First-principles data

When amorphous C50H50 at 1.738 g/cm³ is calculated with r2SCAN+rVV10 (remark: a learned potential made the glass), the high-frequency dielectric constant ε∞ is 4.16 and the ε(0) is 4.35. When glassy 65SiO₂-5B₂O₃-17.6Na₂O-7.5CaO-4.9MgO (mol%) is calculated with r2SCAN+rVV10 (remark: a learned potential made the glass), the high-frequency dielectric constant ε∞ is 2.31 and the ε(0) is 6.13. We ran r2SCAN+rVV10 on a-Si33.9O62.8N3.3 (remark: a learned potential made the glass; the cells have voids) and found that its high-frequency dielectric constant ε∞ is 2.20 and its ε(0) is 3.93. When amorphous aluminum zirconium hafnium oxide (Al0.58Zr0.35Hf0.07O1.71) is calculated with r2SCAN+rVV10 (remark: a learned potential made the glass), the high-frequency dielectric constant ε∞ is 3.72 and the ε(0) is 15.2. When amorphous tin germanium indium oxide (Sn0.52Ge0.3In0.18O1.91) is calculated with r2SCAN+rVV10 (remark: a learned potential made the glass), the high-frequency dielectric constant ε∞ is 4.09 and the ε(0) is 14.1. When a-SiN0.724 (density 2.467 g/cm³) is calculated with r2SCAN+rVV10 (remark: a learned potential made the glass), the high-frequency dielectric constant ε∞ is 7.79 and the ε(0) is 11.5. We ran r2SCAN+rVV10 on amorphous boron magnesium silicon oxide (B0.69Mg0.21Si0.1O1.445) (remark: a learned potential made the glass) and found that its high-frequency dielectric constant ε∞ is 2.32 and its ε(0) is 5.01. We ran r2SCAN+rVV10 on a-Te-As-Se-Ge (28 at.% As, 22 at.% Se and 21 at.% Ge, balance Te) (remark: a learned potential made the glass) and found that its high-frequency dielectric constant ε∞ is 11.7 and its ε(0) is 17.4. We ran r2SCAN+rVV10 on amorphous Al63P30Si7 oxide (remark: a learned potential made the glass) and found that its high-frequency dielectric constant ε∞ is 2.55 and its ε(0) is 6.31. We ran r2SCAN+rVV10 on a-Si22.8O61.4Ca15.7 (remark: a learned potential made the glass) and found that its high-frequency dielectric constant ε∞ is 2.57 and its ε(0) is 8.02. We ran r2SCAN+rVV10 on a-Al21.7Hf15.9Si4.2O29.1N29.1 (remark: a learned potential made the glass) and found that its high-frequency dielectric constant ε∞ is 4.52 and its ε(0) is 15.3. When amorphous Ge55Si45 oxide is calculated with r2SCAN+rVV10 (remark: a learned potential made the glass; the cells have voids), the high-frequency dielectric constant ε∞ is 2.37 and the ε(0) is 4.57. When amorphous aluminum hafnium silicon oxide (Al0.53Hf0.29Si0.18O1.735) is calculated with r2SCAN+rVV10 (remark: a learned potential made the glass), the high-frequency dielectric constant ε∞ is 3.18 and the ε(0) is 10.7. When amorphous lanthanum silicon zirconium oxide (La0.41Si0.4Zr0.19O1.795) is calculated with r2SCAN+rVV10 (remark: a learned potential made the glass), the high-frequency dielectric constant ε∞ is 3.53 and the ε(0) is 16.3. We ran r2SCAN+rVV10 on amorphous In88Al6Si6 oxide (remark: a learned potential made the glass) and found that its high-frequency dielectric constant ε∞ is 4.28 and its ε(0) is 14.7. When a-Hf29La10.2O35.9N24.9 is calculated with r2SCAN+rVV10 (remark: a learned potential made the glass), the high-frequency dielectric constant ε∞ is 5.50 and the ε(0) is 24.8. We ran r2SCAN+rVV10 on a-Si32.1Sr7.5O37.4N22.9 (remark: a learned potential made the glass) and found that its high-frequency dielectric constant ε∞ is 3.01 and its ε(0) is 7.81. We ran r2SCAN+rVV10 on a-Te-Ga-Sb-Se (17 at.% Ga, 15 at.% Sb and 6 at.% Se, balance Te) (remark: a learned potential made the glass) and found that its high-frequency dielectric constant ε∞ is 14.5 and its ε(0) is 34.7. When amorphous aluminum hafnium silicon oxide (Al0.68Hf0.19Si0.13O1.66) is calculated with r2SCAN+rVV10 (remark: a learned potential made the glass), the high-frequency dielectric constant ε∞ is 3.00 and the ε(0) is 9.15. When amorphous Al32Hf31Si26Sc11 oxide is calculated with r2SCAN+rVV10 (remark: a learned potential made the glass), the high-frequency dielectric constant ε∞ is 3.24 and the ε(0) is 10.2. We ran r2SCAN+rVV10 on a-(Al0.67Y0.33)2O3 (remark: a learned potential made the glass) and found that its high-frequency dielectric constant ε∞ is 3.18 and its ε(0) is 12.3. When amorphous Si85B15 oxynitride with 85% N is calculated with r2SCAN+rVV10 (remark: a learned potential made the glass), the high-frequency dielectric constant ε∞ is 3.86 and the ε(0) is 7.89. We ran r2SCAN+rVV10 on amorphous silicon titanium phosphorus zirconium oxide (Si0.61Ti0.18P0.14Zr0.07O2.07) (remark: a learned potential made the glass) and found that its high-frequency dielectric constant ε∞ is 2.63 and its ε(0) is 5.89. We ran r2SCAN+rVV10 on a-Si-B-O (cation ratio Si:B = 90:10) (remark: a learned potential made the glass) and found that its high-frequency dielectric constant ε∞ is 2.12 and its ε(0) is 3.65. We ran r2SCAN+rVV10 on a-Al33.6Si10O28.2N28.2 (remark: a learned potential made the glass) and found that its high-frequency dielectric constant ε∞ is 3.53 and its ε(0) is 9.34. We ran r2SCAN+rVV10 on a-Al-Y-K-O (cation ratio Al:Y:K = 77:12:11) (remark: a learned potential made the glass) and found that its high-frequency dielectric constant ε∞ is 2.79 and its ε(0) is 8.43. We ran r2SCAN+rVV10 on amorphous aluminum silicon phosphorus oxide (Al0.56Si0.3P0.14O1.79) (remark: a learned potential made the glass; the cells have voids) and found that its high-frequency dielectric constant ε∞ is 2.44 and its ε(0) is 5.90. When amorphous aluminum boron phosphorus oxide (Al0.52B0.35P0.13O1.63) is calculated with r2SCAN+rVV10 (remark: a learned potential made the glass), the high-frequency dielectric constant ε∞ is 2.40 and the ε(0) is 5.36. When amorphous Ta71Hf29 oxide is calculated with r2SCAN+rVV10 (remark: a learned potential made the glass), the high-frequency dielectric constant ε∞ is 4.31 and the ε(0) is 20.2. We ran r2SCAN+rVV10 on a-Te-As-Ge-In (10 at.% As, 9 at.% Ge and 8 at.% In, balance Te) (remark: a learned potential made the glass) and found that its high-frequency dielectric constant ε∞ is 15.2 and its ε(0) is 35.0. When amorphous Ge31Te50Se19 is calculated with r2SCAN+rVV10 (remark: a learned potential made the glass), the high-frequency dielectric constant ε∞ is 12.6 and the ε(0) is 22.3. We ran r2SCAN+rVV10 on amorphous tantalum titanium silicon oxide (Ta0.54Ti0.36Si0.1O2.27) (remark: a learned potential made the glass) and found that its high-frequency dielectric constant ε∞ is 4.51 and its ε(0) is 20.8.